First-principles data

3-atom indium cluster supported on monolayer PtSe2 in the 1T phase, lowest flat-lying form by r2SCAN+rVV10 => minimum intra-cluster In-In bond length 3.37 Å, shortest distance to a surface Se atom 2.96 Å, q_B(cluster) 1.34 e, μ_spin(cluster), Hirshfeld 0.0 Bohr magnetons, cluster–support adhesion energy, E_adh (gas-phase cluster fixed in the adsorbed geometry as reference, positive for binding) 2.92 eV
Ca/Si co-substituted wurtzite GaN with cation-site fractions of 8.33% Ca and 8.33% Si, (0001) film at 0% biaxial strain, one quasi-random Ga40Ca4Si4N48 cell by PBEsol (remark: not checked against measurements) => kt² 1.8 %
Ti on Si's site near the interface of SiO2 on Si0.75Ge0.25(001) strained to Si, 1.3 Å into the amorphous SiO2 from interface 1, at a site bonded to 4 O, Fermi level at the VBM of Si0.75Ge0.25, against hcp Ti and Si by r2SCAN (remark: one site in one model; not checked against measurements) => formation energy, charge state 0 -0.66 eV
α-cristobalite SiO2(101) with 4.9 single silanols per nm², band of the Si-O stretch of OH bonded to Si (mixed with the bend of OH bonded to Si; motion of the slab's own bonds; the lower in wavenumber of 2 such; one mode per cell) at the reacting site before the step O-MoCl4* + SiH4 → O-MoHCl3* + SiH3Cl (earlier: MoCl5 binds at O-H and loses Cl as HCl), 1.6 nm² cell by PBEsol => average length of the bonds undergoing the stretching vibration 1.633 Å
2H-AlN, defect pair of Al-site Ge and Al-site Be, charge +1, spin 1/2, about C1 symmetry, nucleus: Ge with 4 N at 1.87 to 1.88 Å, part of the defect, 3.75 Å from the atom with the most spin by PBEsol on HSE06 geometries (remark: the isotropic part lacks core polarization) => a_iso(⁷³Ge) 0.69 MHz, uniaxial part (A∥ − A_iso)/2 of the Ge-73 hyperfine tensor -0.05 MHz
magnesium and silicon co-doped AlN, hexagonal BN-like polymorph with planarity enforced, 8.33% and 8.33% of cation sites respectively, clamped to the wurtzite phase's (0001) plane at +1% biaxial strain, one quasi-random Al40Mg4Si4N48 cell by r2SCAN+rVV10 (remark: not checked against measurements) => unit-cell dimension a 3.140 Å, unit-cell parameter c 4.348 Å
wurtzite ZnO, defect pair of Zn-site Na and O-site N, in its lowest form at each charge by HSE06 (remark: not checked against measurements) => defect relaxation volume in charge state +2 at E_F = E_VBM 26.1 Å3, relaxation volume of the defect with charge +2, electron chemical potential at the CBM 31.3 Å3, rate of change of the formation energy with equibiaxial tensile strain in (001), charge +2, Fermi level at the top of the valence band -287 meV/%, rate of change of the formation energy with uniaxial-stress tensile strain along [100], q = +2, Fermi energy at the valence band edge, lowest value over orientations -109 meV/%, maximum strain derivative of the defect formation energy over orientations, uniaxial tension along [100], charge state +2, Fermi level at the VBM -57 meV/%
Pt2Si (I4/mmm), free-standing 3.08 nm thick (001) film, 21 atomic layers, both faces Si-terminated by r2SCAN => separation of atomic planes 1 and 2 from the top after relaxation 1.399 Å, separation of atomic planes 2 and 3 from the top after relaxation 1.514 Å, separation of atomic planes 3 and 4 from the top after relaxation 1.510 Å